Calculations on the reaction Zr(PEt3)* + 4 F* → ZrF4(PEt3)(g) at the added Zr atom (originally bonded to 6 F) on β-ZrF4(100) with one extra ZrF4 unit (1.54 nm^2 surface supercell) with HSE06-D3(BJ)//r²SCAN+rVV10 (remark: not checked against measurements; a state may be metastable) yield an energy to desorb the etch product of 2.30 eV.
With RPBE//r²SCAN+rVV10, we obtain for the reaction CdBr* + F* → Cd vacancy + CdFBr(g) at a top Cd atom (originally bonded to 7 F) on CdF2(111) (1.50 nm² cell) (remark: not checked against measurements) an energy to desorb the etch product of 2.12 eV.
With r²SCAN+rVV10, we obtain for the reaction Cu(dmpe)* + 2 Cl* → Cu vacancy + CuCl2(dmpe)(g) (dmpe = 1,2-bis(dimethylphosphino)ethane) at a top Cu atom (originally bonded to 4 Cl) on CuCl2(001) (1.67 nm^2 surface supercell) (remark: not checked against measurements; a lower magnetic state may exist; a state may be metastable) an energy to desorb the etch product of 2.84 eV.
Calculations on the reaction Sn(NMe2)3* + F* → Sn vacancy + SnF(NMe2)3(g) at a top Sn atom (originally bonded to 6 F) on SnF4(001) (1.65 nm^2 surface supercell) with rev-vdW-DF2//r²SCAN+rVV10 (remark: not checked against measurements; a state may be metastable) yield an energy to desorb the etch product of 3.98 eV.
Calculations on the reaction La(tfac)3* → La vacancy + La(tfac)3(g) (tfac = trifluoroacetylacetonate) at a top La atom (originally bonded to 8 Cl) on LaCl3(10-10) (1.96 nm^2 surface supercell) with HSE06-D3(BJ)//r²SCAN+rVV10 (remark: not checked against measurements) yield an energy to desorb the etch product of 4.13 eV.
Calculations on the reaction Si(hfac)4* + 4 H* (on O) → Si vacancy holding 4 H + Si(hfac)4(g) at a top Si atom (originally bonded to 4 O) on amorphous SiO2 with 1.4 free OH per nm² (1.45 nm² cell) with RPBE//r²SCAN+rVV10 (remark: not checked against measurements; a state may be metastable; another Si also takes a fifth neighbour, which the equation doesn't show; crowded by its periodic images; one patch of a glass that a learned potential made; the site is in a strained three-membered ring; the surface is metastable, as it has a lower form) yield an energy to desorb the etch product of -1.18 eV.
Calculations on the reaction Co(CO)2* + 2 Cl* → CoCl2(CO)2(g) at the added Co atom (originally bonded to 4 Cl) on CoCl2(10-14) with a single CoCl2 unit added (1.49 nm^2 surface supercell) with r²SCAN+rVV10 (remark: not checked against measurements; another spin state is close in energy) yield an energy to desorb the etch product of 1.73 eV.
With RPBE//r²SCAN+rVV10, we obtain for the reaction Pd(acac)2* → Pd vacancy + Pd(acac)2(g) at a top Pd atom (originally bonded to 4 Cl) on (110) surface of α-PdCl2 (1.55 nm^2 surface supercell) (remark: not checked against measurements; a state may be metastable) an energy to desorb the etch product of -0.80 eV.